Calculated properties

Calculations on interstitial O in wurtzite AlN [P63mc] (charge -1, spin 1/2, about Cs symmetry, nucleus: Al with 4 N at 1.91 to 1.96 Å and 1 O at 1.95 Å, 1.91 Å from the atom with the most spin, mean of 2 alike) with PBEsol on HSE06 geometries (remark: this charge is never the stable one; the isotropic part lacks core polarization) yield an isotropic ²⁷Al HFCC of -5.84 MHz and a ²⁷Al anisotropic hyperfine constant b (A∥ = a + 2b) of 2.21 MHz.

With hybrid DFT (HSE06), we obtain for copper at an interstitial site in sapphire (aluminum oxide) (charge +2, spin 1/2, about Ci symmetry, nucleus: Al with 6 O at 1.82 to 2.07 Å, 3.7 Å from the atom with the most spin, mean of 4 alike) (remark: the isotropic part lacks core polarization) an isotropic ²⁷Al HFCC of 1.84 MHz and a ²⁷Al anisotropic hyperfine constant b (A∥ = a + 2b) of 0.73 MHz.